Calculated properties

Task: estimate the RPBE//rev-vdW-DF2 result for the surface step Ru(CH3CH(CH2)CH3)F4* → Ru(CH3C(CH2)CH3)F4* + H* on the Al/Ru-terminated RuAl(110) slab (remark: this method puts whole depositions too far uphill).
Answer: ΔE_rxn (species adsorbed separately) -0.42 eV

Q: What does r2SCAN+rVV10//rev-vdW-DF2 give for the reaction HI* + F* → HF* + I* on Ru(0001) precovered with 11.8 F per nm² (1.02 nm² cell) (remark: not checked against measurements; an adsorbed state may be short-lived)?
A: The ΔE_rxn (species adsorbed separately) is -2.04 eV.

Q: What does rev-vdW-DF2//r2SCAN+rVV10 give for the etch step (*Si)Si(OH)3 + OH(g) → *Si• + Si(OH)4(g) (OH• breaking the last Si-Si back bond; once the site has reacted with 2 H2O) on H-terminated Si(110) with one H per top-layer Si atom (1.25 nm² cell) (remark: not checked against measurements)?
A: The reaction energy from the separated reactants to the separated products is -4.46 eV.

Task: estimate the rev-vdW-DF2//r2SCAN+rVV10 result for the reaction CH3* + H* → CH2* + H2(g) (elimination from an adsorbed fragment; the group's H leaves with the other site's H) at two neighbouring top atoms (In-CH3 and In-H) on otherwise H-covered InN(0001) (H on three top atoms in four, 1.30 nm² cell) (remark: not checked against measurements).
Answer: energy of reaction to the separated products 1.44 eV, reaction energy to infinitely separated products (best site among those sampled) 1.38 eV, E_rxn, adsorbed final state, no desorption 1.34 eV and energy required to desorb the gaseous product 0.10 eV

Task: estimate the r2SCAN+rVV10//rev-vdW-DF2 result for Mo(NH3)P(PF3)* dissociation to Mo(NH3)(PF3)* and P* on the Mo/N termination of β-Mo2N(001) (remark: this method puts whole depositions too far uphill).
Answer: ΔE_rxn (species adsorbed separately) 0.60 eV

Q: What does r2SCAN+rVV10//rev-vdW-DF2 give for Si2H6* dissociation to 2 SiH3* on the Si-terminated (112) surface of tetragonal WSi2 with 12.9 O adatoms per nm² (1.24 nm² cell) (remark: not checked against measurements; the surface itself rearranges; may include a further rebuilding of the surface)?
A: The ΔE_rxn (species adsorbed separately) is 0.16 eV.

Task: estimate the r2SCAN+rVV10 result for the reaction Na-O + NH3 → Na-NH2 + H-O of one molecule with one Na-O bond in Na2Si2O5 in non-crystalline form (at one 2.24 Å bond picked as typical, with the attacked Na bonded to 5 O, and the leaving O to 1 Si and 3 Na at angles of 86°, 116° and 120° to the bond) (remark: this method missed its lab check on reaction energies; a learned potential made the glass; other bonds change too; the search is unsure in glasses with a metal; the attacked bond doesn't fully break; includes a lasting rearrangement of the glass).
Answer: ΔE_rxn (vs. free molecule + empty glass, negative = favourable) 1.25 eV

Q: What does RPBE//r2SCAN+rVV10 give for the reaction O-H* + O-InMe2* → (O)2InMe* + CH4 (later ligand exchange; following O-H* + InMe3 → O-InMe2* + CH4; the grafted In is bonded to one O and one OH of the surface) on OH-covered bixbyite In2O3(111), bridging OH site density 3.4 per nm² (1.78 nm² cell) (remark: not checked against measurements)?
A: The reaction energy to infinitely separated products (best site among those sampled) is -0.15 eV.